DFT results

According to rev-vdW-DF2, GeGa2Te4 in I-4m2 (remark: doubtful: it includes the strain energy of another functional's geometry) has a formation energy of -0.1 eV/atom.
At the MACE-MPA-0 (machine-learned potential) level, lanthanum platinum boride (LaPt3B) in P6/mmm (-0.8% (0001) biaxial strain) shows an energy relative to the unstrained cell of 2.137 meV/atom and a mean in-plane stress, positive in tension of -2.542 GPa.
At the DFT-r2SCAN level, B2 RuAl (+1% (111) biaxial strain) shows a lowest optical phonon at the zone centre (negative if imaginary) of 308.8 cm⁻¹.
According to GFN1-xTB (tight binding), Pb3SnSeTe3 in P4/mmm has a shear modulus (Hill average) of 47.02 GPa, a Young's modulus (Hill average) of 121.6 GPa, an elastic constant C11 of 165.8 GPa, an elastic constant C12 of 146.2 GPa, an elastic constant C13 of -13.93 GPa and an elastic constant C33 of 314.1 GPa.
At the rev-vdW-DF2 level, Zr2NbN3 in Immm (+2.4% biaxial strain in the (001) plane) shows a density of states within about 0.2 eV of the Fermi level of 0.380 states/eV per atom.
At the DFT-PBEsol level, hafnium titanium carbide (Hf6TiC7) in R-3m shows a volume of 12 Å³/atom.
According to RPBE, A7 Sb (+1% (0001) biaxial strain) has a calculated band gap of 0.0 eV. Measurements on unstrained Sb (amorphous) find a band gap of 0.1 eV.
According to DFT-r2SCAN, BaTiF6 in P2/m (remark: doubtful) has an electron effective mass of 1.45 m_e.
According to MACE-MPA-0 (machine-learned potential), Co2AlPb2 intermetallic in P-3m1 (-1% (0001) biaxial strain) (remark: doubtful: it relaxed to a cell whose proportions differ from the given one's by over 8%) has a volume of 21 Å³/atom.
At the PBE+D3(BJ) level, NbSe2Br2 in C2/m (+3.6% (001) biaxial strain) (remark: without LO-TO splitting) shows a highest zone-center phonon of 332 cm-1.
According to WC, rhombohedral BaTiO3 in R3m ((0001)-plane biaxial strain: +3%, cell clamped out of plane) has an energy relative to the unstrained cell of 23.31 meV/atom and a mean in-plane stress, positive in tension of 8.902 GPa.
At the DFT-r2SCAN level, Hf3Si3P8 in Imm2 shows a formation energy of -0.4 eV/atom.